Relaxed structures from a DFT study of Zn on Al's site at the P core of the 30° Shockley partial in AlP (F-43m)

They can include metastable forms and reference structures, such as a clean host or a free molecule. Learned potentials proposed many of the starting structures, and made any amorphous part.

The defect in the dipole's cell (Al287P288Zn, charge -1), relaxed in r2SCAN:
576
Lattice="20.7067 -18.9869 0.9243 19.6401 18.9869 -0.847 0 0 15.4947" pbc="T T T"
P 12.066 9.085 -0.366
Al 27.743 9.873 -0.305
P 16.598 5.92 -0.201
P 23.321 5.913 -0.172
Al 18.838 6.701 -0.169
Al 25.55 6.7 -0.226
P 18.815 9.072 -0.183
P 25.52 9.069 -0.229
Al 14.318 9.864 -0.248
Al 21.053 9.858 -0.178
P 14.346 12.241 -0.224
Al 16.596 13.028 -0.15
Al 23.288 13.019 -0.173
Al 16.653 3.549 -0.134
Al 23.387 3.543 -0.117
P 21.056 12.23 -0.144
P 16.661 15.4 -0.063
P 23.312 15.39 -0.1
Al 14.662 0.385 0.033
Al 21.275 0.384 0.027
Al 18.911 16.206 -0.042
P 12.522 -0.441 0.141
Al 25.948 -2.759 0.216
Al 12.557 -2.787 0.27
P 28.295 -6.703 0.368
P 30.561 -3.471 0.36
Al 10.362 -6.067 0.451
Al 30.541 -5.866 0.456
P 10.402 -3.749 0.456
P 8.103 -6.761 0.572
Al 5.889 -2.788 0.686
Al 32.832 -2.722 0.792
P 5.924 -0.407 0.812
Al 3.774 0.429 0.919
P 39.81 -0.406 1.025
Al 37.59 0.394 1.087
P 33.004 -0.366 1.177
P 4.087 2.785 1.158
Al 6.372 3.544 1.225
P 6.422 5.922 1.324
Al 33.314 3.615 1.415
P 33.352 5.977 1.455
Al 8.686 6.686 1.497
P 9.276 -0.581 1.624
P 11.017 2.712 1.592
P 31.087 2.92 1.57
P 13.216 5.918 1.644
Al 28.884 6.761 1.598
P 28.87 9.119 1.616
Al 10.942 9.899 1.55
Al 13.228 3.533 1.712
P 26.673 5.926 1.705
Al 15.458 6.703 1.723
P 15.449 9.079 1.7
Al 24.403 9.855 1.716
P 24.397 12.223 1.747
P 29.004 -0.418 1.848
P 17.792 2.758 1.823
P 24.511 2.757 1.825
Al 20.025 3.542 1.834
Al 26.732 3.552 1.758
P 19.964 5.913 1.775
Al 22.198 6.699 1.764
P 22.17 9.069 1.755
Al 17.693 9.863 1.752
P 17.71 12.237 1.788
Al 19.951 13.028 1.804
Al 24.645 0.387 1.934
P 20.004 15.401 1.887
Al 22.243 16.205 1.864
P 15.71 -0.397 2.031
P 22.422 -0.407 1.966
Zn 11.379 0.386 2.022
Al 17.927 0.391 1.981
P 18.093 -16.217 2.127
Al 20.326 -15.418 2.089
P 20.326 -3.56 2.103
Al 15.839 -2.762 2.135
Al 22.56 -2.773 2.106
P 20.393 -13.045 2.166
Al 22.635 -12.256 2.174
Al 15.939 -12.237 2.224
P 15.942 -9.87 2.25
P 22.656 -9.882 2.201
Al 18.173 -9.084 2.205
Al 24.902 -9.096 2.243
P 18.151 -6.715 2.189
P 24.893 -6.722 2.215
Al 20.384 -5.928 2.171
P 13.625 -3.566 2.235
P 27.095 -3.557 2.19
Al 29.336 -2.732 2.227
Al 31.063 0.645 2.169
Al 13.673 -5.93 2.271
Al 27.138 -5.927 2.282
Al 9.223 -2.863 2.295
P 29.408 -9.907 2.379
Al 11.469 -9.105 2.378
P 11.455 -6.746 2.411
P 31.668 -6.695 2.424
Al 6.983 -5.976 2.519
Al 33.929 -5.937 2.627
P 7.001 -3.618 2.571
Al 7.275 0.379 2.604
P 33.983 -3.564 2.712
Al 36.253 -2.782 2.805
P 2.749 -0.405 2.869
Al 0.539 0.402 2.924
P 36.466 -0.414 3.002
Al 34.245 0.365 3.101
P 7.546 2.711 3.143
P 34.392 2.757 3.318
Al 9.84 3.456 3.449
Al 32.239 6.747 3.412
Al 30.032 3.679 3.542
P 9.815 5.861 3.464
P 29.993 6.029 3.529
P 12.065 9.08 3.509
Al 12.06 6.688 3.556
Al 25.554 6.711 3.645
P 25.526 9.081 3.643
Al 14.316 9.867 3.625
Al 27.752 9.886 3.565
P 14.395 2.749 3.686
P 27.854 2.759 3.686
Al 16.638 3.536 3.74
P 16.592 5.911 3.673
P 23.325 5.917 3.699
Al 18.833 6.697 3.705
P 18.817 9.071 3.691
Al 21.055 9.861 3.696
P 14.338 12.246 3.652
P 21.068 12.236 3.729
Al 16.588 13.028 3.726
Al 23.304 13.03 3.699
Al 27.963 0.371 3.819
P 21.161 2.756 3.778
Al 23.386 3.546 3.754
P 16.645 15.401 3.818
P 23.361 15.407 3.772
Al 18.893 16.203 3.834
P 19.084 -0.404 3.91
P 25.74 -0.406 3.901
Al 14.506 0.382 3.938
Al 21.298 0.387 3.891
P 21.433 -16.211 4.02
Al 23.683 -15.415 4.028
Al 19.198 -2.771 4.032
Al 16.974 -15.424 4.077
P 17.04 -13.047 4.147
P 23.753 -13.042 4.114
Al 19.273 -12.253 4.11
P 19.29 -9.879 4.139
Al 21.528 -9.091 4.135
P 21.512 -6.719 4.116
Al 17.03 -5.929 4.128
Al 23.754 -5.934 4.139
P 16.976 -3.563 4.065
P 23.699 -3.565 4.064
Al 25.938 -2.766 4.096
P 12.279 -0.417 4.066
Al 26.006 -12.259 4.175
P 26.036 -9.879 4.192
Al 14.827 -9.089 4.198
P 14.805 -6.725 4.19
P 28.299 -6.698 4.242
P 30.574 -3.46 4.229
Al 12.494 -2.752 4.167
P 12.602 -9.885 4.284
Al 28.287 -9.087 4.293
Al 10.307 -5.906 4.329
Al 30.546 -5.861 4.328
P 10.257 -3.507 4.336
P 8.096 -6.737 4.444
Al 5.965 -2.788 4.548
P 6.233 -0.413 4.633
Al 32.867 -2.75 4.655
Al 3.972 0.393 4.764
Al 31.126 0.644 4.763
P 39.748 -0.408 4.909
Al 37.534 0.396 4.977
P 4.122 2.765 5.024
P 33.194 -0.428 5.07
Al 6.391 3.536 5.073
P 6.429 5.916 5.186
Al 33.337 3.62 5.281
P 33.36 5.982 5.332
Al 8.687 6.688 5.363
Al 10.942 9.9 5.422
P 10.983 2.678 5.5
P 31.129 2.901 5.456
P 13.2 5.897 5.521
Al 28.879 6.768 5.48
P 28.867 9.124 5.49
Al 13.238 3.513 5.594
Al 26.723 3.555 5.61
P 19.966 5.913 5.647
P 26.669 5.929 5.574
Al 15.45 6.691 5.594
Al 22.201 6.698 5.636
P 15.444 9.069 5.571
P 22.171 9.068 5.628
Al 17.69 9.858 5.624
Al 24.403 9.853 5.59
P 24.394 12.22 5.626
P 17.798 2.758 5.691
P 24.503 2.758 5.695
Al 20.031 3.543 5.705
P 17.711 12.232 5.657
Al 19.952 13.027 5.673
Al 22.247 16.21 5.721
P 15.743 -0.405 5.84
P 22.402 -0.409 5.849
P 29.183 -0.355 5.752
Al 17.952 0.391 5.825
Al 24.617 0.388 5.818
P 20.009 15.401 5.75
P 18.078 -16.216 6.001
Al 20.315 -15.416 5.964
P 20.388 -13.043 6.04
Al 22.629 -12.248 6.048
Al 20.384 -5.93 6.048
P 20.323 -3.561 5.983
Al 15.849 -2.771 5.992
Al 22.556 -2.775 5.983
Al 15.944 -12.234 6.099
P 15.944 -9.867 6.129
P 22.657 -9.875 6.074
Al 18.175 -9.084 6.081
Al 24.904 -9.089 6.118
P 18.15 -6.715 6.068
P 24.901 -6.713 6.089
Al 13.681 -5.95 6.13
P 13.638 -3.589 6.071
P 27.12 -3.536 6.061
Al 29.366 -2.696 6.1
Al 11.264 0.361 6.058
Al 11.469 -9.11 6.219
P 11.456 -6.752 6.213
Al 27.148 -5.913 6.155
P 29.409 -9.907 6.252
P 31.666 -6.695 6.298
Al 6.981 -5.986 6.404
Al 9.205 -2.89 6.4
Al 33.925 -5.936 6.51
P 6.98 -3.627 6.483
P 33.972 -3.562 6.609
Al 36.24 -2.775 6.689
P 2.776 -0.398 6.669
Al 7.129 0.412 6.708
Al 0.558 0.402 6.751
P 36.428 -0.405 6.915
Al 34.208 0.414 7.037
P 7.507 2.752 7.039
P 9.218 -0.582 7.086
P 34.396 2.786 7.203
P 9.81 5.869 7.337
Al 32.233 6.757 7.284
Al 9.809 3.474 7.36
Al 30.009 3.635 7.391
P 29.998 5.998 7.394
Al 12.06 6.691 7.432
P 12.065 9.081 7.382
Al 27.743 9.872 7.442
P 16.598 5.92 7.546
Al 25.551 6.7 7.521
P 25.52 9.069 7.518
Al 14.318 9.863 7.498
P 14.346 12.24 7.523
Al 27.986 0.417 7.636
P 14.427 2.754 7.562
P 27.824 2.781 7.55
Al 23.388 3.543 7.63
Al 16.662 3.55 7.61
P 23.321 5.913 7.575
Al 18.839 6.701 7.577
P 18.815 9.073 7.564
Al 21.053 9.859 7.569
P 21.056 12.23 7.604
Al 16.595 13.027 7.597
Al 23.289 13.019 7.574
P 23.311 15.39 7.648
P 25.767 -0.397 7.748
P 21.159 2.754 7.655
P 16.661 15.4 7.684
Al 18.911 16.205 7.704
P 19.055 -0.401 7.793
Al 14.695 0.397 7.786
Al 21.28 0.385 7.774
P 21.439 -16.212 7.884
Al 23.69 -15.418 7.887
P 16.962 -3.559 7.943
P 23.707 -3.56 7.934
Al 19.189 -2.769 7.908
P 12.534 -0.446 7.893
Al 16.982 -15.418 7.958
P 17.043 -13.043 8.023
P 23.755 -13.044 7.978
Al 19.276 -12.251 7.986
Al 26.009 -12.268 8.042
P 19.294 -9.878 8.013
Al 21.531 -9.089 8.009
P 21.517 -6.718 7.989
Al 17.022 -5.928 8.004
Al 23.758 -5.93 8.011
Al 12.561 -2.819 8.025
Al 25.948 -2.758 7.962
P 26.035 -9.887 8.064
Al 14.817 -9.087 8.074
P 14.792 -6.72 8.07
P 28.295 -6.703 8.116
P 30.561 -3.471 8.107
P 12.583 -9.862 8.158
Al 28.285 -9.091 8.166
Al 10.363 -6.076 8.197
Al 30.541 -5.867 8.204
P 10.398 -3.752 8.202
P 8.102 -6.76 8.319
Al 5.888 -2.793 8.429
Al 32.832 -2.722 8.539
P 5.937 -0.41 8.56
Al 3.78 0.427 8.667
P 39.811 -0.406 8.771
Al 37.59 0.394 8.834
P 33.004 -0.366 8.924
P 4.089 2.783 8.906
Al 6.369 3.549 8.97
P 6.42 5.924 9.071
Al 33.314 3.614 9.163
P 33.352 5.977 9.202
Al 8.684 6.684 9.245
P 31.086 2.92 9.317
Al 28.885 6.761 9.345
Al 10.942 9.897 9.298
P 9.256 -0.593 9.362
P 11.027 2.713 9.356
P 13.213 5.915 9.393
P 15.448 9.076 9.447
P 28.87 9.119 9.363
Al 13.268 3.54 9.467
Al 26.733 3.552 9.506
P 19.965 5.914 9.522
P 26.674 5.926 9.452
Al 15.461 6.701 9.471
Al 22.199 6.7 9.512
P 22.171 9.071 9.502
Al 17.692 9.862 9.5
Al 24.404 9.857 9.464
P 17.71 12.235 9.535
P 24.399 12.226 9.495
P 29.004 -0.418 9.595
P 17.795 2.758 9.57
P 24.511 2.757 9.572
Al 20.03 3.544 9.581
Al 19.95 13.027 9.551
P 20.004 15.4 9.634
Al 22.242 16.205 9.612
P 22.425 -0.407 9.713
Al 11.363 0.383 9.741
Al 17.942 0.392 9.729
Al 24.648 0.388 9.681
Al 20.326 -15.418 9.836
P 15.723 -0.4 9.779
P 18.093 -16.217 9.874
P 20.392 -13.045 9.913
Al 22.633 -12.256 9.921
P 22.655 -9.882 9.948
P 18.153 -6.717 9.936
Al 20.386 -5.93 9.918
P 20.329 -3.561 9.851
P 27.095 -3.556 9.937
Al 15.851 -2.768 9.883
Al 22.563 -2.773 9.853
Al 31.063 0.645 9.917
Al 15.939 -12.239 9.972
P 15.944 -9.872 9.997
Al 18.174 -9.086 9.952
Al 24.901 -9.096 9.99
P 24.892 -6.722 9.962
Al 13.677 -5.943 10.02
Al 27.137 -5.926 10.029
P 13.635 -3.573 9.986
Al 29.336 -2.732 9.974
P 29.408 -9.91 10.127
Al 11.47 -9.107 10.126
Al 9.231 -2.896 10.055
P 11.456 -6.747 10.159
P 31.668 -6.697 10.171
Al 6.986 -5.976 10.267
P 7.001 -3.613 10.318
Al 33.928 -5.938 10.374
Al 7.247 0.395 10.373
P 33.983 -3.565 10.459
Al 36.252 -2.782 10.552
P 2.75 -0.405 10.615
P 36.465 -0.414 10.748
Al 0.539 0.402 10.67
Al 34.244 0.364 10.848
P 7.545 2.718 10.893
P 34.392 2.756 11.065
Al 9.832 3.456 11.237
P 9.818 5.856 11.209
Al 32.239 6.746 11.159
Al 30.032 3.679 11.289
P 29.993 6.029 11.277
Al 12.063 6.688 11.311
P 12.065 9.079 11.257
Al 27.753 9.887 11.313
P 14.403 2.751 11.444
P 27.854 2.759 11.434
P 16.593 5.911 11.422
P 23.326 5.918 11.447
Al 25.554 6.712 11.392
P 18.817 9.072 11.438
P 25.527 9.082 11.391
Al 14.316 9.866 11.374
Al 21.055 9.862 11.443
P 14.338 12.245 11.399
Al 23.304 13.03 11.448
P 21.163 2.756 11.526
Al 16.651 3.538 11.491
Al 23.388 3.547 11.501
Al 18.835 6.698 11.453
P 21.068 12.236 11.477
Al 16.588 13.028 11.473
P 23.36 15.408 11.519
P 25.74 -0.406 11.649
Al 21.303 0.388 11.639
Al 27.964 0.372 11.567
P 16.644 15.401 11.565
Al 18.892 16.203 11.582
P 19.09 -0.405 11.658
Al 14.533 0.387 11.685
P 21.433 -16.211 11.767
Al 16.974 -15.425 11.825
Al 23.682 -15.415 11.776
P 16.981 -3.566 11.814
P 23.699 -3.564 11.812
Al 19.203 -2.772 11.78
Al 25.939 -2.766 11.844
P 12.274 -0.405 11.804
P 17.04 -13.047 11.895
P 23.752 -13.042 11.86
Al 19.273 -12.253 11.858
Al 26.004 -12.258 11.924
P 19.29 -9.879 11.887
P 26.035 -9.878 11.939
Al 14.828 -9.093 11.946
Al 21.528 -9.091 11.882
P 14.809 -6.73 11.938
P 21.512 -6.719 11.864
Al 17.033 -5.933 11.875
Al 23.754 -5.934 11.886
Al 12.494 -2.769 11.908
P 12.602 -9.885 12.032
Al 28.286 -9.086 12.039
P 28.298 -6.697 11.988
P 30.574 -3.46 11.976
Al 10.309 -5.913 12.081
Al 30.545 -5.861 12.075
P 10.258 -3.509 12.094
P 8.096 -6.735 12.193
Al 5.963 -2.788 12.301
Al 32.867 -2.75 12.402
P 6.227 -0.412 12.39
Al 3.965 0.395 12.515
Al 31.126 0.644 12.51
P 39.747 -0.408 12.655
Al 37.533 0.396 12.723
P 33.195 -0.428 12.818
P 4.12 2.766 12.771
Al 6.389 3.538 12.834
P 6.429 5.918 12.932
Al 33.337 3.62 13.028
P 33.36 5.982 13.08
Al 8.686 6.69 13.112
P 31.129 2.901 13.203
Al 28.879 6.768 13.227
P 28.867 9.124 13.238
Al 10.942 9.901 13.17
P 10.98 2.681 13.26
P 13.2 5.897 13.272
P 26.669 5.929 13.322
Al 15.45 6.691 13.345
P 15.444 9.069 13.319
Al 24.403 9.853 13.338
P 17.8 2.759 13.442
P 24.503 2.758 13.442
Al 13.238 3.513 13.357
Al 26.723 3.556 13.357
P 19.967 5.914 13.395
Al 22.201 6.698 13.384
P 22.17 9.068 13.376
Al 17.69 9.858 13.372
P 17.711 12.232 13.404
P 24.394 12.22 13.374
Al 19.951 13.027 13.42
P 29.183 -0.355 13.5
Al 20.032 3.543 13.454
P 20.008 15.4 13.497
Al 22.246 16.21 13.47
P 15.744 -0.406 13.586
P 22.402 -0.409 13.598
Al 17.953 0.391 13.569
Al 24.617 0.388 13.566
P 18.078 -16.216 13.748
Al 20.314 -15.416 13.711
P 20.324 -3.561 13.732
Al 15.847 -2.772 13.737
Al 22.557 -2.775 13.731
P 20.388 -13.042 13.787
Al 15.944 -12.234 13.847
Al 22.629 -12.248 13.796
P 22.657 -9.875 13.822
Al 18.175 -9.083 13.829
P 18.15 -6.715 13.817
P 24.901 -6.713 13.836
Al 20.384 -5.93 13.796
P 13.636 -3.587 13.814
P 27.12 -3.536 13.808
Al 29.366 -2.696 13.847
Al 11.245 0.366 13.847
P 15.944 -9.867 13.878
Al 24.904 -9.089 13.866
Al 13.681 -5.948 13.874
Al 27.148 -5.913 13.903
P 29.409 -9.906 13.995
Al 11.469 -9.111 13.967
P 11.458 -6.753 13.964
P 31.666 -6.694 14.044
Al 6.98 -5.986 14.154
P 6.978 -3.629 14.232
Al 9.199 -2.88 14.163
Al 33.925 -5.936 14.258
P 33.972 -3.562 14.357
Al 36.24 -2.775 14.437
P 2.769 -0.398 14.416
Al 0.553 0.403 14.497
Al 7.129 0.416 14.466
P 36.428 -0.405 14.662
P 9.204 -0.585 14.848
Al 34.208 0.414 14.784
P 7.512 2.756 14.788
P 34.396 2.786 14.951
Al 32.233 6.757 15.032
Al 9.821 3.483 15.141
Al 30.009 3.636 15.139
P 9.807 5.879 15.078
P 29.998 5.998 15.141
Al 12.058 6.694 15.185
P 14.424 2.752 15.314
P 27.824 2.781 15.298
Al 27.986 0.417 15.384
P 21.159 2.753 15.403
P 19.05 -0.401 15.541
P 25.766 -0.397 15.496
P 21.438 -16.211 15.631
Al 23.689 -15.417 15.636
Al 16.982 -15.418 15.706
P 23.755 -13.043 15.725
Al 19.276 -12.251 15.734
P 21.517 -6.718 15.737
P 16.957 -3.556 15.691
P 23.707 -3.56 15.683
Al 19.184 -2.768 15.655
P 17.044 -13.043 15.771
Al 26.011 -12.269 15.792
P 19.294 -9.878 15.761
P 26.036 -9.887 15.811
Al 14.816 -9.083 15.822
Al 21.531 -9.089 15.758
P 14.79 -6.716 15.817
Al 17.019 -5.924 15.751
Al 23.758 -5.93 15.759
P 12.583 -9.862 15.906
Al 28.286 -9.092 15.913
